DFT results

compound; system; theory; remark; threshold energy for recoil ejection [eV]; threshold recoil energy divided by the unrelaxed removal energy
Si(110), with one H on each top Si atom, then modified (added H: 4.8 per nm²); recoil ejection of SiH3 from the surface, SiH3 recoiling as a unit along the outward normal, bound to the surface by 1 Si–Si bond, its Si initially 0.97 Å below the uppermost atom, 1.25 nm² supercell at 0 K; r2SCAN molecular dynamics; "this method missed its lab check on differences between elements' cohesive energies; the threshold for a recoil of one of its atoms alone could be quite different"; 3.98; 1.38